DFT results

1. HfS₂ (P-3m1, trigonal), 1T polytype, pulled in tension in the [2-1-10] direction, other stresses relaxed: HSE06 on r2SCAN+rVV10 geometries (remark: the same calculation in r2SCAN+rVV10 missed its lab check; in r2SCAN+rVV10 an instability sets in before the peak) intrinsic tensile strength (estimate at the r2SCAN+rVV10 peak-stress strain) 24.2 GPa
2. Cu (Fm-3m, cubic), tensile loading in the [211] direction, uniaxial stress state: PBEsol (remark: the same calculation in r2SCAN missed its lab check; in r2SCAN an instability sets in before the peak) ideal tensile strength (first maximum of the true stress) 15.4 GPa